Simulation summary

Al4Cr, (101)-cut slab, about 12 Å thick ({215} on the underlying tetragonal axes)
functional: vdW-DF-cx
remark: doubtful
N(E) within ~0.2 eV of E_F: 0.521 states/eV per atom
spin polarisation in the vicinity of the Fermi level: 4.18 %
highest spin moment of any atom: 2.097 μB

tetragonal Co2SnZr2 [P4/mbm], (100) surface, 14.2 Å film
functional: r2SCAN
specific surface energy: 1.86 J m-2

monoclinic GaInS2Se [Cm], (010) surface, 5.7 Å film
functional: PBEsol
valence band maximum below the vacuum level: 5.84 eV

monoclinic MoNb2S8Ta [Cm], neutral Ta interstitial (Ta_i), 24-atom cell
functional: r²SCAN+D3(BJ)
remark: doubtful: the cells may differ in a second way, such as a distortion that only some of them made, so their differences needn't come from the stated change
maximum change in position of a host atom: 3.086 angstrom